{"formula": "Al on Si's site near the interface of nitrided SiO2 on the polar faces of 4H-SiC", "case": "5.8 Å into the 4H-SiC from interface 1, the Si face, (0001), of 4H-SiC against nitrided SiO2", "xc": "HISS", "remark": "one site in one model; the same calculation in HSE06 missed its lab check", "thermodynamic transition level ε(0/-1) relative to the 4H-SiC valence band maximum [eV]": 0.84}